DFT results

Compound  Case  Method  Remark  Transition-state energy for polarization switching, relative to the initial polar state [meV per formula unit]
ferroelectric Pca21-phase Hf<sub>0.75</sub>Zr<sub>0.25</sub>O<sub>2</sub> with uncompensated V_O (1.56% of O sites)  zero stress, single Hf<sub>24</sub>Zr<sub>8</sub>O<sub>63</sub> SQS cell, homogeneous polarization switching with polar and spacer layers interchanged  r²SCAN+rVV10  not checked against measurements; another path to the same state is lower  105.8
polar orthorhombic HfO<sub>2</sub> (space group Pca2_1) with 3.12% of the cations replaced by Sc and 1.56% of the anions replaced by F  zero stress, single Hf<sub>31</sub>ScO<sub>63</sub>F SQS cell, homogeneous polarization switching with polar and spacer layers interchanged  HSE06 on r²SCAN+rVV10 geometries  not checked against measurements; may be too low, as this method's own top may lie elsewhere; another path to the same state is lower  54.9
wurtzite-structure GaN containing 12.5 at.% magnesium and 12.5 at.% hafnium relative to total cations  zero stress, single Ga<sub>36</sub>Mg<sub>6</sub>Hf<sub>6</sub>N<sub>48</sub> SQS, lowest-energy unconstrained switching path found, 48 f.u. reversed  DFT-LDA  not checked against measurements  88.2
wurtzite GaN with Sb on 25% of the cation sites  stress-free, one quasi-random Ga36Sb12N48 cell, lowest unconstrained path found for polarization reversal in 48 formula units  HSE06 on r²SCAN+rVV10 geometries  not checked against measurements; the saddle is unconfirmed  41.6